First-principles data

amine-functionalized monoclinic HfO<sub>2</sub>(001) bearing 3.8 bridging NH<sub>2</sub> and 3.8 bridging OH groups per square nanometer, MoF6 adsorbed, lateral cell area: 1.06 nm²
functional: transition-state theory on ωB97M-V//r2SCAN+rVV10
remark: not checked against measurements; includes a surface proton's move; the slab has a lower form
Arrhenius activation energy of molecular desorption (250 °C): 1.39 eV
log10 of the rate constant of molecular desorption in s⁻¹ (150 °C): 1.2
log10 of the rate constant of molecular desorption in s⁻¹ (250 °C): 4.4
log10 of the rate constant of molecular desorption in s⁻¹ (350 °C): 6.5
log10 of the rate constant of molecular desorption in s⁻¹ (450 °C): 8.0

TiN (100), bare, reaction MoCl5 → MoCl4* + Cl* at a full inhibitor layer of 1,3-diisopropylimidazol-2-ylidene (bound by IiPr → C9H15N2* + ½ H2; 1.7 per nm²), less one molecule per cell,, lateral cell area: 1.78 nm²
functional: optB88-vdW//r2SCAN+rVV10
remark: not checked against measurements; its electronic state is in doubt
transition-state energy (relative to the separated reactants): -5.33 eV
activation barrier (from the adsorbed state): 0.77 eV
shift of the transition-state energy by the inhibitor (inhibited less uninhibited surface, each at its best site): -0.26 eV
reaction energy (from the separated reactants to the adsorbed products): -6.24 eV

amorphous SiO<sub>2</sub> with 4.1 OH per 100 Å² of surface, reaction O-H* + Cu(dmap)2 → O-Cu(dmap)* + Hdmap (Cu(dmap)2 = bis(1-dimethylamino-2-propoxo)copper) at a full inhibitor layer of (dimethylamino)trimethylsilane (bound by SiMe3(NMe2) + H* → SiC3H9* + C2H7N; 2.8 per nm²), 1.45 nm² periodic slab, gas held at 10 Pa
functional: transition-state theory on HSE06-D3(BJ)//r2SCAN+rVV10
remark: not checked against measurements; one patch of a glass that a learned potential made; the slab has a lower form; with estimated vibrations
log10 of the reverse rate constant in s⁻¹ (250 °C): 8.0
log10 of the reaction probability per collision (250 °C): -22.2